Simulation summary

* TiNi<sub>2</sub>Si<sub>2</sub> (space group P4/mbm): DFT-PBEsol ΔH<sub>f</sub> -0.60 eV/atom
* NbOIBr<sub>2</sub> (space group C2): DFT (LDA) (remark: doubtful: it includes the strain energy of another functional's geometry) ΔH<sub>f</sub> -1.67 eV/atom
* HgCd<sub>2</sub>Se<sub>3</sub> (space group Cc): DFT-PBEsol ΔH<sub>f</sub> -0.44 eV/atom
* HfPt<sub>2</sub>S<sub>2</sub>Se<sub>4</sub> (space group Cm): HSE06+D3(BJ) (remark: doubtful: it includes the strain energy of another functional's geometry) ΔH<sub>f</sub> -0.83 eV/atom
* TiTa<sub>2</sub>Sb (space group P4<sub>2</sub>/mmc): r²SCAN+D3(BJ) ΔH<sub>f</sub> -0.26 eV/atom
* In<sub>4</sub>PAs<sub>3</sub> (space group Pm): DFT-PBEsol ΔH<sub>f</sub> -0.19 eV/atom
* InAl<sub>2</sub>AsPSb (space group C2): DFT-PBEsol ΔH<sub>f</sub> -0.26 eV/atom
* LaVO<sub>4</sub> (space group I4<sub>1</sub>/a): MS1 ΔH<sub>f</sub> -3.14 eV/atom